Simulation summary

## ZrCeBa2S6 (P21/c, No. 14)
r2SCAN+rVV10 results
average partial charge on barium by Bader partitioning: 1.53 e
average partial charge on cerium by Bader partitioning: 1.95 e
average partial charge on zirconium by Bader partitioning: 2.22 e
average partial charge on sulfur by Bader partitioning: -1.21 e

## SnTaRu2 (I4/mmm, No. 139)
r²SCAN results
average partial charge on ruthenium by Bader partitioning: -0.89 e
average partial charge on tantalum by Bader partitioning: 1.36 e
average partial charge on tin by Bader partitioning: 0.42 e

## MnN2O6 (Pa-3, No. 205)
r2SCAN+U results
average partial charge on manganese by Bader partitioning: 1.64 e
average partial charge on nitrogen by Bader partitioning: 0.92 e
average partial charge on oxygen by Bader partitioning: -0.58 e

## Al8Fe4Nd (I4/mmm, No. 139)
r²SCAN results
average partial charge on neodymium by Bader partitioning: 1.30 e
average partial charge on iron by Bader partitioning: -1.65 e
average partial charge on aluminum by Bader partitioning: 0.66 e

## TiGd4O4Se4 (C2/m, No. 12)
r²SCAN results
average partial charge on gadolinium by Bader partitioning: 2.04 e
average partial charge on titanium by Bader partitioning: 1.98 e
average partial charge on oxygen by Bader partitioning: -1.34 e
average partial charge on selenium by Bader partitioning: -1.20 e

## Ti3NbGa2 (P-3m1)
r²SCAN results
average partial charge on titanium by Bader partitioning: 1.04 e
average partial charge on niobium by Bader partitioning: -0.20 e
average partial charge on gallium by Bader partitioning: -1.45 e

## Ga2AgRbBr8 (P-3, No. 147)
r2SCAN+rVV10 results
average partial charge on rubidium by Bader partitioning: 0.89 e
average partial charge on silver by Bader partitioning: 0.55 e
average partial charge on gallium by Bader partitioning: 1.39 e
average partial charge on bromine by Bader partitioning: -0.53 e

## HfMgLa2 (P4/mmm, No. 123)
r²SCAN results
average partial charge on lanthanum by Bader partitioning: 0.43 e
average partial charge on magnesium by Bader partitioning: -0.23 e
average partial charge on hafnium by Bader partitioning: -0.62 e

## Zn5Pt5Sr2 (Pmmm, No. 47)
r²SCAN results
average partial charge on strontium by Bader partitioning: 1.41 e
average partial charge on platinum by Bader partitioning: -0.88 e
average partial charge on zinc by Bader partitioning: 0.32 e

## Th2CeO6 (P-3m1, No. 164)
r²SCAN results
average partial charge on cerium by Bader partitioning: 2.40 e
average partial charge on thorium by Bader partitioning: 2.77 e
average partial charge on oxygen by Bader partitioning: -1.32 e

## BaAsSe2F (P-1)
r2SCAN+rVV10 results
average partial charge on barium by Bader partitioning: 1.59 e
average partial charge on arsenic by Bader partitioning: 0.57 e
average partial charge on selenium by Bader partitioning: -0.65 e
average partial charge on fluorine by Bader partitioning: -0.85 e

## ZrCo2Ge (Fm-3m, No. 225)
r²SCAN results
average partial charge on cobalt by Bader partitioning: -0.48 e
average partial charge on zirconium by Bader partitioning: 1.45 e
average partial charge on germanium by Bader partitioning: -0.50 e